DFT results

[r2SCAN+rVV10] P63/mmc Mg(0001) on Im-3m Fe(110), fit 2: work of separation = 2.65 J/m², shortest distance across = 2.59 Å, contact potential = -1.15 eV
[r2SCAN+rVV10 with HSE06 band edges] trigonal MgCl₂(0001)/β-YSF(0001) stack: valence offset (film less substrate) = -2.24 eV, conduction offset (film less substrate) = 1.23 eV
[r2SCAN+rVV10] orthorhombic ZnGeN₂(010)/cubic GaP(100) interface: work of separation = 1.98 J/m², shortest distance across = 1.88 Å, interface dipole = 0.702 eV
[r2SCAN+rVV10 with HSE06 band edges] orthorhombic ZrPtGe(100)/orthorhombic CaZrO₃(001) (remark: this method failed a lab check: a barrier's change between two metals on one substrate): electron barrier = 0.964 eV, hole barrier = 4.67 eV
[r2SCAN+rVV10] P42/nmc Nb4O5(100) on F-43m ZnS(110) (remark: this method failed a lab check: work of separation): work of separation = 1.62 J/m²
[r2SCAN+rVV10] cubic TiN(100)/cubic RbBr(100) interface (remark: this method failed a lab check: work of separation): work of separation = 0.339 J/m²
[r2SCAN+rVV10] orthorhombic V₃B₄(001)/rock-salt MgO(100) interface (remark: this method failed a lab check: work of separation): work of separation = 2.94 J/m²
[DFT (r2SCAN)] Hf4Ga2N (P4/mmm), (111) surface: work function = 3.48 eV
[r2SCAN+rVV10 with HSE06 band edges] cubic Ti₂C(100)/rock-salt MgO(100), lattice match 2 (remark: this method failed a lab check: a barrier's change between two metals on one substrate): electron barrier = 2.67 eV, hole barrier = 4.03 eV
[r2SCAN+rVV10 with HSE06 band edges] Fm-3m PbTe(100) on F-43m CdTe(100): valence offset (film less substrate) = 0.0806 eV, conduction offset (film less substrate) = -0.825 eV; vs observed: the interface of PbTe with CdTe: valence band offset = 0.135 eV (in size, (111) face, PbTe on CdTe(111)B, photoemission), conduction band offset = 1.145 eV (in size, (111) face, PbTe on CdTe(111)B, photoemission)
[r2SCAN+rVV10] hexagonal Ti(0001)/hexagonal ZnO(112̄0) interface (remark: this method failed a lab check: work of separation): work of separation = 4.54 J/m²
[DFT (r2SCAN)] TaW₂ReB₂ (Fmm2): energy of formation = -0.37 eV/atom
[r2SCAN+rVV10] Re(0001) on top of SrMoO₄(112) (remark: this method failed a lab check: a work of adhesion's change between two substrates): work of separation = 1.01 J/m², work of adhesion (at most twice the metal's surface energy) = 1.01 J/m², contact angle = 133 degrees
[r2SCAN+rVV10] cubic CuBr(110)/monoclinic BaTi₂O₅(101̄) interface: work of separation = 0.675 J/m², shortest distance across = 1.92 Å, interface dipole = 0.258 eV
[DFT (r2SCAN)] Zn₈TeSe₂S₅ (I4̄): volume = 21.3 Å³/atom
[r2SCAN+rVV10] rhombohedral Al₂O₃(011̄2)/trigonal SrSb₂O₆(101̄1) interface: work of separation = 1.70 J/m², shortest distance across = 1.81 Å, interface dipole = -0.0740 eV